DFT results

When potassium gold thallium antimonide (K2Au3TlSb2) in R3m, #160 is calculated with PBEsol, the net magnetization is 0.00 μB per atom. We ran rev-vdW-DF2 on rubidium platinum bromide (Rb2PtBr4) in P4/mmm, #123 and found that its net magnetization is 0.00 μB per atom. When the Mg-Pt-Bi compound MgPtBi in F-43m, #216 is calculated with r2SCAN, the net magnetization is 0.00 μB per atom. We ran rev-vdW-DF2 on calcium imide in P4/nmm, #129 and found that its net magnetization is 0.00 μB per atom. We ran r2SCAN on VReO6 in P4mm and found that its net magnetization is 0.00 μB per atom. We ran r²SCAN+rVV10 on Ba2H2ICl in P4mm, #99 and found that its net magnetization is 0.00 μB per atom. We ran r²SCAN+rVV10 on the Y-Ni-Be compound YNi3Be2 in Cmmm, #65 and found that its net magnetization is 0.00 μB per atom. We ran r2SCAN on thallium copper telluride (Tl5Cu9Te10) in I-4, #82 and found that its net magnetization is 0.00 μB per atom. We ran PBEsol on MgRhGeH in P4/nmm, #129 and found that its net magnetization is 0.00 μB per atom. We ran r²SCAN+rVV10 on SnCl3 in R-3 and found that its net magnetization is 0.00 μB per atom. We ran r²SCAN+rVV10 on Cs3KHBr5 in P63/m, #176 and found that its net magnetization is 0.00 μB per atom. We ran r2SCAN on the Au-Cd compound AuCd3 in Pm-3m, #221 and found that its net magnetization is 0.00 μB per atom. We ran r²SCAN+rVV10 on orthorhombic barium chloride and found that its net magnetization is 0.00 μB per atom. We ran r²SCAN+rVV10 on strontium metavanadate in C2/m, #12 and found that its net magnetization is 0.00 μB per atom. When Li10Hf2MoN8 in P21/m is calculated with HSE06, the net magnetization is 0.00 μB per atom. We ran LDA on lithium tantalum molybdenum oxide (LiTaMoO6) in P31c, #159 and found that its net magnetization is 0.00 μB per atom.